Computed values

crystal, space group, case, theory, surface formation energy [J m⁻²]
GeRu₂Zr, Fm-3m, (110)-oriented surface, r2SCAN+rVV10, 2.41